Calculated properties

r²SCAN+rVV10 gives cubic SrN2O6(100) on top of cubic NaCl(100) a work of separation W_sep of 0.182 J/m², a shortest nearest-neighbour distance across the interface of 2.45 angstrom and an interface dipole potential step ΔV of -0.0733 eV.
r²SCAN+rVV10 gives W(110) [Im-3m] on top of orthorhombic As2SO6(001) (remark: this method failed a lab check: work of separation) a work of separation W_sep of 1.62 J/m².
r²SCAN+rVV10 predicts that cubic ZnTe(100) on top of cubic PbS(100) has a work of separation W_sep of 0.629 J/m², a shortest nearest-neighbour distance across the interface of 2.36 angstrom and an interface dipole potential step ΔV of 0.858 eV.
r²SCAN+rVV10 predicts that P63/mmc Mg(10-11) on I41/amd ScPO4(100) (remark: this method failed a lab check: work of separation) has a work of separation W_sep of 0.768 J/m².
r²SCAN+rVV10 predicts that P63/mmc WS2(0001) on Fm-3m Ar(111) has a work of separation W_sep of 0.155 J/m², a shortest nearest-neighbour distance across the interface of 3.66 angstrom and an interface dipole potential step ΔV of 0.0813 eV.
r²SCAN+rVV10 predicts that cubic BaS(100) on top of tetragonal AlInP2(001) [zincblende (100)] has a work of separation W_sep of 0.665 J/m², a shortest nearest-neighbour distance across the interface of 2.55 angstrom and an interface dipole potential step ΔV of -1.32 eV.
r²SCAN+rVV10 predicts that tetragonal Sn(110) on top of tetragonal Gd2BiO2(101), fit 3 has a work of separation W_sep of 0.947 J/m², a shortest nearest-neighbour distance across the interface of 2.18 angstrom and a contact potential of 2.18 eV.
r²SCAN+rVV10 gives Pm-3m Pd3Sn(111) on R-3m Sb2Te3(0001) (remark: this method failed a lab check: work of separation) a work of separation W_sep of 1.01 J/m².
r²SCAN+rVV10 gives tetragonal PrSF(001) on top of cubic GaN(100) a work of separation W_sep of 2.10 J/m², a shortest nearest-neighbour distance across the interface of 1.68 angstrom and an interface dipole potential step ΔV of -2.33 eV.
r²SCAN+rVV10 predicts that P63/mmc C(0001) on I4/mmm Sr4P2O(001), fit 3 (remark: this method failed a lab check: work of separation) has a work of separation W_sep of 0.435 J/m².
r²SCAN+rVV10 predicts that tetragonal HgI2(001) on top of cubic BaSnO3(100) has a work of separation W_sep of 0.332 J/m², a shortest nearest-neighbour distance across the interface of 2.41 angstrom and an interface dipole potential step ΔV of 1.34 eV.
r²SCAN+rVV10 predicts that rhombohedral RbLaO2(0001) on top of orthorhombic AlGaN2(110) [wurtzite (10-10)] has a work of separation W_sep of 0.254 J/m², a shortest nearest-neighbour distance across the interface of 3.23 angstrom and an interface dipole potential step ΔV of -1.48 eV.
r²SCAN+rVV10 gives cubic YMg(111) on top of cubic LaH2(111) a work of separation W_sep of 1.25 J/m², a shortest nearest-neighbour distance across the interface of 1.97 angstrom and a contact potential of 1.01 eV.
r²SCAN+rVV10 gives monoclinic PbTi3O7(100) on top of tetragonal CuInS2(110) a work of separation W_sep of 0.794 J/m², a shortest nearest-neighbour distance across the interface of 2.04 angstrom and an interface dipole potential step ΔV of -0.993 eV.
r²SCAN+rVV10 predicts that Imma MgB7(001) on P63/mmc MoTe2(0001) has a work of separation W_sep of 0.481 J/m², a shortest nearest-neighbour distance across the interface of 2.82 angstrom and an interface dipole potential step ΔV of -0.215 eV.
r²SCAN+rVV10 predicts that Cu(111) on LaAlO3(11−20) (rhombohedral perovskite structure) (remark: this method failed a lab check: a work of adhesion's change between two substrates) has a work of separation W_sep of 1.10 J/m², an adhesion energy W_ad (capped at twice the metal's surface energy) of 1.10 J/m² and a Young contact angle θ_Y of 114 degrees.
r²SCAN+rVV10 gives Ta-terminated ε-Fe2N-structured Ta2N(0001) with a CuAu(101) overlayer a work of separation W_sep of 4.17 J/m², an adhesion energy W_ad (capped at twice the metal's surface energy) of 2.81 J/m², a Young contact angle θ_Y of 0 degrees and an interface distance d_int of 2.14 angstrom.
r²SCAN+rVV10 gives hexagonal Zr(0001) on top of trigonal Tm2O2S(0001) (remark: this method failed a lab check: work of separation) a work of separation W_sep of 1.44 J/m².
r²SCAN+rVV10 gives orthorhombic Al2TiO5(010) on top of hexagonal MoTe2(0001) a work of separation W_sep of 0.353 J/m², a shortest nearest-neighbour distance across the interface of 3.10 angstrom and an interface dipole potential step ΔV of 0.160 eV.
r²SCAN+rVV10 gives P63/mmc Ta2AlC(0001) on I4/mmm In(101) a work of separation W_sep of 3.12 J/m², a shortest nearest-neighbour distance across the interface of 2.92 angstrom and a contact potential of 1.27 eV.
r²SCAN+rVV10 predicts that P-3m1 SrMg2N2(10-11) on P63/mmc BN(0001) has a work of separation W_sep of 0.342 J/m², a shortest nearest-neighbour distance across the interface of 2.82 angstrom and an interface dipole potential step ΔV of 0.522 eV.
r²SCAN+rVV10 gives P-6m2 WN(0001) on C2/m NbAs2(10-1) a work of separation W_sep of 3.30 J/m², a shortest nearest-neighbour distance across the interface of 2.40 angstrom and a contact potential of 0.179 eV.
r²SCAN+rVV10 gives monoclinic As2S3(010) on top of orthorhombic SrZrO3(001) a work of separation W_sep of 0.572 J/m², a shortest nearest-neighbour distance across the interface of 2.84 angstrom and an interface dipole potential step ΔV of -0.122 eV.
r²SCAN+rVV10 predicts that rhombohedral KErS2(10-11) on top of orthorhombic YF3(111), fit 2 has a work of separation W_sep of 1.05 J/m², a shortest nearest-neighbour distance across the interface of 2.23 angstrom and an interface dipole potential step ΔV of -0.349 eV.
r²SCAN+rVV10 predicts that tetragonal Y2BiO2(001) on top of cubic TiTc(100), fit 2 has a work of separation W_sep of 2.81 J/m², a shortest nearest-neighbour distance across the interface of 2.69 angstrom and a contact potential of 0.755 eV.
r²SCAN+rVV10 gives cubic LaSe(100) on top of cubic TiPtSn(100) (remark: this method failed a lab check: work of separation) a work of separation W_sep of 1.77 J/m².
r²SCAN+rVV10 predicts that hexagonal GaN(10-10) on top of rhombohedral AlF3(01-12) has a work of separation W_sep of 0.990 J/m², a shortest nearest-neighbour distance across the interface of 1.89 angstrom and an interface dipole potential step ΔV of -1.80 eV.
r²SCAN+rVV10 predicts that cubic VRh3(111) on top of hexagonal Ta2AlC(0001) has a work of separation W_sep of 6.05 J/m², a shortest nearest-neighbour distance across the interface of 2.53 angstrom and a contact potential of 0.0293 eV.
r²SCAN+rVV10 gives R-3m NaHoS2(0001) on R-3c Al2O3(0001) a work of separation W_sep of 1.14 J/m², a shortest nearest-neighbour distance across the interface of 2.19 angstrom and an interface dipole potential step ΔV of -2.23 eV.
r²SCAN+rVV10 predicts that cubic ScPt(110) on top of orthorhombic BaSiO3(001) (remark: this method failed a lab check: work of separation) has a work of separation W_sep of 1.47 J/m².
r²SCAN+rVV10 gives orthorhombic CsS(011) on top of orthorhombic RuP2(010) a work of separation W_sep of 0.324 J/m², a shortest nearest-neighbour distance across the interface of 3.48 angstrom and an interface dipole potential step ΔV of -2.32 eV.
r²SCAN+rVV10 gives tetragonal MnPt(110) on top of orthorhombic YCuS2(100), fit 3 (remark: this method failed a lab check: work of separation) a work of separation W_sep of 1.40 J/m².